Simulation summary

compound & symmetry & system & functional & lattice thermal conductivity [W/(m K)] & isotopically pure lattice thermal conductivity [W/(m K)] & lattice thermal conductivity in 100 nm grains [W/(m K)] & lattice thermal diffusivity [mm²/s] & isochoric heat capacity [MJ/(m³ K)] & heat capacity weighted anharmonic linewidth percent of frequency \\
\hline
Ba5Ti2N6 & P-1 & at 600 K & r²SCAN & 0.87 & 0.87 & 0.82 & 0.45 & 1.96 & 8.0 \\